crystal, symmetry, case, functional, result
hexagonal SrAgSi, No. 194, -, r²SCAN+SOC, density of states within about 0.4 eV of the Fermi energy 0.679 states/eV per atom
CaRuO3, -, "(001) film, about 8 Å thick", HSE, density of states within about 0.2 eV of the Fermi energy 0.102 states/eV per atom; spin polarization near EF -100 %; max. atomic spin moment ms 1.251 μ_B